Simulation summary

When the reaction [C2H3O2]* + MoO2Br2 → Br* + [C2H3O2]MoO2Br* at a full inhibitor layer of acetic acid (bound by AcOH → C2H3O2* + ½ H2; 5.6 per nm²) on TiN(100) (clean surface) (1.78 nm² cell, gas at 10 Pa) is calculated with transition-state theory on rev-vdW-DF2//r²SCAN+rVV10 (remark: not checked against measurements; from a constrained structure, not a true saddle; in the adsorbed product the ligand only bridges to the surface; the adsorbed precursor is ionized, so this holds only at about one per cell; the constraint may raise the top; the product can fall back, so it assumes a further step that takes 1 s; with estimated vibrations), the log10 of the net rate per site in s⁻¹ at 250 °C, for this reaction in the absence of competing ones is -15.9, the log10 of the net rate per site in s⁻¹ at 400 °C, for this reaction in the absence of competing ones is -15.8 and the log10 of the net rate per site in s⁻¹ at 550 °C, for this reaction in the absence of competing ones is -15.6.

We ran transition-state theory on r²SCAN+rVV10 on the reaction O-H* + MoCl5 → O-MoCl4* + HCl at a full inhibitor layer of CF3C2H4SH (bound by CF3C2H4SH + OH* → C3H4SF3* + H2O; 2.7 per nm²), less one molecule per cell, on OH-terminated amorphous Al2O3 (7.2 OH nm⁻²) (1.11 nm² cell, gas at 10 Pa) (remark: not checked against measurements; an unconfirmed saddle; one patch of a glass that a learned potential made; the slab has a lower form; with estimated vibrations) and found that its log10 of the net rate per site in s⁻¹ at 250 °C, for this reaction in the absence of competing ones is -1.5, its log10 of the net rate per site in s⁻¹ at 400 °C, for this reaction in the absence of competing ones is 0.2 and its log10 of the net rate per site in s⁻¹ at 550 °C, for this reaction in the absence of competing ones is -0.2.

We ran transition-state theory on optB88-vdW//r²SCAN+rVV10 on the reaction N-H* + Ru(EtCp)(dmpd) → N-Ru(EtCp)* + Hdmpd (Ru(EtCp)(dmpd) = (2,4-dimethylpentadienyl)(ethylcyclopentadienyl)ruthenium) on AlN(0001) slab in which three of every four top aluminum atoms carry NH2 and the fourth carries NH3 (1.00 nm² cell, gas at 10 Pa) (remark: r2SCAN+rVV10 missed its lab check on sticking probabilities; a higher saddle may lie on the way; crowded by its periodic images; the polar slab has an unscreened field) and found that its log10 of the net rate per site in s⁻¹ at 150 °C, for this reaction in the absence of competing ones is -20.9, its log10 of the net rate per site in s⁻¹ at 250 °C, for this reaction in the absence of competing ones is -17.1, its log10 of the net rate per site in s⁻¹ at 350 °C, for this reaction in the absence of competing ones is -14.5 and its log10 of the net rate per site in s⁻¹ at 450 °C, for this reaction in the absence of competing ones is -12.6.

We ran transition-state theory on optB88-vdW//r²SCAN+rVV10 on the reaction [C7H5O2]* + Ru(tmm)(CO)3 → [C7H5O2]Ru(tmm)(CO)2* + CO (Ru(tmm)(CO)3 = tricarbonyl(trimethylenemethane)ruthenium) at a full inhibitor layer of benzoic acid (bound by PhCOOH + OH* → C7H5O2* + H2O; 0.7 per nm²) on methylated amorphous SiO2 (a model of SiOCH), with 2.8 Si-CH3 and 1.4 OH per nm² (1.45 nm² cell, gas at 10 Pa) (remark: not checked against measurements; an unconfirmed saddle; one patch of a glass that a learned potential made; the slab may have a lower form; with estimated vibrations) and found that its log10 of the net rate per site in s⁻¹ at 150 °C, for this reaction in the absence of competing ones is -13.6, its log10 of the net rate per site in s⁻¹ at 250 °C, for this reaction in the absence of competing ones is -11.1 and its log10 of the net rate per site in s⁻¹ at 350 °C, for this reaction in the absence of competing ones is -9.4.